a-InGaZnO$_4$ (cooling rate 3 K/ps), O atom (neighbours Ga at 1.86 Å (which has 4 O), Ga at 1.89 Å (4 O), In at 2.17 Å (4 O); 2.4 Å from the defect) at an O vacancy (charge 0; the missing O was bonded to 2 In and 1 Ga; nearest metals In at 1.4 Å, In at 2.3 Å, Ga at 2.4 Å, In at 3.1 Å and Zn at 3.2 Å)
functional: HSE06 ΔSCF on r²SCAN geometries
remark: not checked against measurements; a learned potential made the glass
oxygen 1s core-level binding energy minus its mean value in the film without defects: 0.36 eV

orthorhombic Hf$_{0.5}$Zr$_{0.5}$O$_2$(100) slab supported on non-crystalline SiO$_2$, O atom (bonded to 1 Si at 1.66 Å, 1 Al at 1.84 Å and 1 Zr at 2.24 Å; bonded to the added Al; 0.1 Å into the orthorhombic Hf0.5Zr0.5O2 from the interface) at an O vacancy with 2 Al in place of Zr and Hf beside it (charge 0; 1.2 Å into the orthorhombic Hf0.5Zr0.5O2 from the interface) in a stack
functional: r²SCAN ΔSCF on HSE06 geometries
remark: atoms' shifts narrowly missed their lab check; one small model of the interface; the alloy is an ordered stand-in
oxygen 1s binding-energy shift relative to the mean line inside defect-free orthorhombic Hf$_{0.5}$Zr$_{0.5}$O$_2$: 1.30 eV